Calculated properties

β-Si3N4(0001) with 6.0 OH and 6.0 NH per nm², after adsorbing 5.3 HF per nm², 1.50 nm² cell / HSE06//r2SCAN+rVV10 (remark: a rebuilt layer, which a real surface needn't reach; the starting surface has a lower form) / valence band maximum of the slab's upper half relative to vacuum -6.33 eV / vacuum-referenced CBM projected on the upper half of the slab -1.01 eV
gaseous Mo(iPrCp)H, name: hydrido(isopropylcyclopentadienyl)molybdenum / binary-encounter-Bethe (BEB) theory on G0W0 levels//ωB97X-D3(BJ) (remark: not checked against measurements; a ground state's spin is unsure) / peak electron-impact total ionization cross section (TICS) 28.3 Å² / electron ionization (EI) cross-section peak energy 68 eV
copper (110) (clean starting surface, added chlorine coverage 16.7 nm⁻²), recoil ejection of Cl from the surface, kick along the outward normal to the Cl atom, which has 2 Cl-Cu bonds to the surface and lies 2.61 Å below the highest atom, 0.72 nm² cell at 0 K, one trajectory after a recoil of 5.866 eV / r2SCAN molecular dynamics / ΔE_pot(t = 9.37 fs) 0.45 eV / ΔE_pot(t = 19.5 fs) 0.56 eV / ΔE_pot(t = 29.69 fs) 0.59 eV / ΔE_pot(t = 40.27 fs) 1.33 eV / ΔE_pot(t = 49.9 fs) 2.08 eV / ΔE_pot(t = 62.9 fs) 2.84 eV
reaction Ir(EtCp)(chd)* → Ir(cyclo[CH2CHCHCHCHCH])(EtCp)* + H* on Ir(111) precovered with 5.6 NH per nm², 1.61 nm² cell, chd: 1,3-cyclohexadiene / harmonic transition-state theory on optB88-vdW//rev-vdW-DF2 (remark: the same calculation in rev-vdW-DF2 missed its lab check on clean surfaces' barriers; the layer rearranges into a lower form than its reference; counts from the reactant's rearranged layer; the search may have missed a lower arrangement of the layer; may be too fast, as any rise to the separated fragments isn't counted) / log10 kf(200 °C) in s⁻¹ 1.8 / log10 kf(300 °C) in s⁻¹ 3.7 / log10 kf(400 °C) in s⁻¹ 5.1
ferroelectric orthorhombic hafnium dioxide, H_{i}–La_{Hf} center, in its lowest form at each charge / r2SCAN (remark: not checked against measurements) / algebraically smallest eigenvalue of Pij, the elastic dipole tensor, in the 0 charge state (positive if the crystal expands) 18.4 eV / middle principal value of the elastic dipole tensor Pij at q = 0 (positive = expands the crystal) 21.6 eV / largest principal value of the elastic dipole tensor in charge state 0 (positive for lattice expansion) 23.4 eV
gas-phase dissociative ionization e⁻ + Nb(SiMe3)F4 → NbF4 + SiMe3⁺ + 2 e⁻ / B2GP-PLYP-D3(BJ)//ωB97X-D3(BJ) (remark: not checked against measurements) / thermodynamic threshold (T = 0 K) 8.27 eV
ordered ZnSe0.25S0.75 (P-43m, no. 215), Ta_{i} center, an ordered alloy / HSE06 / nearest-neighbour distance dNN of Ta (neighbour: S), charge +3 2.57 Å / nearest-neighbour distance dNN of Ta (neighbour: S), charge +2 2.64 Å / nearest-neighbour distance dNN of Ta (neighbour: Zn), charge +1 2.50 Å / nearest-neighbour distance dNN of Ta (neighbour: S), charge -1 2.45 Å
Al3Ni2 (P-3m1, no. 164), D513 structure, in shear on (11-20) along [0001], other stresses relaxed / r2SCAN (remark: the indices depend on the axes' setting, which may be turned 180° about c from the usual one) / relative volume change at 1.4% shear strain 0.0 % / relative volume change at 3.5% shear strain 0.1 % / relative volume change at 7% shear strain 0.3 % / relative volume change at 10.5% shear strain 0.6 % / relative volume change at 14% shear strain 1.0 % / relative volume change at 17.5% shear strain 1.5 %
oxygen vacancy near the a-HfO2/a-SiO2 interface, 2.0 Å into the amorphous HfO2 from interface 2, total charge +1, reaction: H in the O vacancy → the vacancy + H on a nearby anion / r2SCAN (remark: one path at one site in one model; only H's modes are counted; not checked against measurements) / zero-point energy of the transition state minus that of the reactant state, with hydrogen -0.023 eV / change in forward barrier height due to zero-point energy, deuterated -0.016 eV / ΔZPE‡_rev (H) -0.112 eV / ΔE_ZPE,rev (D) -0.079 eV / ZPE correction to ΔE_rxn with ordinary hydrogen (protium) 0.089 eV / ZPE correction to the reaction energy (D) 0.063 eV
H3PO4-mediated Si–N bond scission in the SiCN model cluster SiF3-NHSi(CH3)3 in water, 3 further explicit waters, etchant at 1 mol/L, associative path / LC-ωPBE-D3(BJ)/SMD//B3LYP-D4 (remark: this method missed its lab check) / free energy of the adduct INT4 relative to the isolated reactants at 25 °C -40.7 kJ mol⁻¹ / Gibbs free energy of the product complex relative to the separated reactants at 25 °C -64.6 kJ mol⁻¹
amorphous In-Ga oxide (In:Ga = 1:2), O atom (neighbours Ga at 1.82 Å (which has 5 O), Ga at 1.89 Å (5 O), Ga at 2.04 Å (5 O)), defect-free, quenched sample 3 / r2SCAN ΔSCF (remark: not checked against measurements; a learned potential made the glass) / oxygen 1s core-level binding energy minus its mean value in the film without defects -0.18 eV
slab model of the monoclinic ZrO2 (001) surface (P21/c, free-standing, 6 cation layers), 2×1 cell, bare, doped with 1 Be for Zr and 1 O vacancy per 54 Å² cell, dopants in the second cation layer / r2SCAN on r2SCAN+rVV10 geometries (remark: the same calculation in r2SCAN+rVV10 missed its lab check; the doped film is only metastable with the dopants in the middle) / Be segregation energy from the middle of the slab, negative values favourable -0.668 eV per Be
ferroelectric LiNbO3 (R3c), vanadium (V, which isn't a vacancy) on Nb's site / r2SCAN with HSE06 band edges (remark: a further charge may be stable; this method missed its lab check) / lowest stable defect charge state -3 e
hydroxylated monoclinic ZrO2(001), with 7.5 bridging OH per nm², after replacing 3.7 OH per nm² by Br, reaction OH(surface) + HBr(g) → Br(surface) + H2O(g), 1.07 nm² cell / RPA@PBEsol//r2SCAN+rVV10 (remark: not checked against measurements) / mean ΔE_rxn from zero up to this coverage -0.02 eV
niobium-doped cubic-phase SrTiO3 (Pm-3m) (Nb on 3.7% of Ti sites, 6.2×10²⁰ Nb atoms per cm³), periodic array of neutral dopants, at the undoped r2SCAN lattice / r2SCAN (remark: not checked against measurements; forms that distort the whole host were lower) / spin-orbit correction to the Fermi energy measured from the conduction band minimum of the undoped host with rigid bands at the same electron density 0.009 eV
amorphous phase of In-Ga-Zn-O with 1:3:6 cation stoichiometry, O atom (bonded to 1 Ga and 2 Zn; 3.47 Å from the defect) at an O vacancy holding one H (charge -1; as H on metal; the missing O was bonded to 1 Ga and 3 Zn; nearest metals Zn at 1.7 Å, Ga at 1.8 Å, Zn at 2.1 Å, Zn at 2.1 Å and Ga at 3.4 Å) / r2SCAN (remark: such values missed their lab check; a learned potential made the glass; it may ionize in a larger cell; metals trap two of the electrons, and in HSE06 such forms are almost never as stable as charge +1) / oxygen-17 quadrupolar coupling C_Q 4.59 MHz / quadrupolar asymmetry parameter ηQ 0.49